When tetragonal SrLa4Zn5 (space group P4/mmm) is calculated with r2SCAN+rVV10, the shear modulus is 27 GPa and the Young's modulus is 67 GPa.

When triclinic TlCu5V3O13 (space group P-1) is calculated with r2SCAN+U, the free path beyond which half of the heat is carried at 300 K by the Boltzmann equation in r2SCAN+U is 3.9 nm and the share of the heat-carrying phonons' scattering that is by four-phonon collisions at 300 K by the Boltzmann equation in r2SCAN+U is 16.6 %.

We ran Boltzmann equation in r2SCAN+rVV10 on ilmenite-type calcium tin oxide and found that its share of the lattice thermal conductivity that is tunnelling between modes at 300 K by the Boltzmann equation in r2SCAN is 2.18 %, its ratio of the best direction's lattice thermal conductivity to the worst's at 300 K by the Boltzmann equation in r2SCAN is 1.44, its lattice thermal conductivity in its worst direction at 300 K by the Boltzmann equation in r2SCAN is 10.16 W/(m K), its mean width of the phonons, as a share of their frequency, at 300 K by the Boltzmann equation in r2SCAN is 1.44 %, its mean lattice thermal conductivity at 300 K by the Boltzmann equation in r2SCAN is 13.14 W/(m K) and its mean lattice thermal conductivity in r2SCAN with dispersion forces at 300 K in grains of 20 nm is 4.26 W/(m K). When CaSnO3 (Pnma) is measured, the thermal conductivity is 0.0302 W/(cm K) (ceramic, 317.9 K, sample density 5.08 g/cm3, water absorption 0.57%, longitudinal heat flow).

When α-AgGaO2 (space group R-3m) is calculated with HSE06 with spin-orbit coupling where it matters, over all directions, the mean electron mass is 0.37 electron masses.

When cubic MoAl12 (space group Im-3) is calculated with linear response in r2SCAN, the electron-phonon coupling λ is 0.30.

We ran r2SCAN, from the optical spectrum on WC-type molybdenum mononitride and found that its plasma energy of the free electrons is 7.80 eV.

When tetragonal calcium lanthanum sulfide(211) surface (space group I-42d) is calculated with r2SCAN+rVV10, the surface energy is 0.91 J/m².

When cubic cesium sodium bismuth chloride (space group Fm-3m) is calculated with r2SCAN, the net moment is 0.00 μB per atom.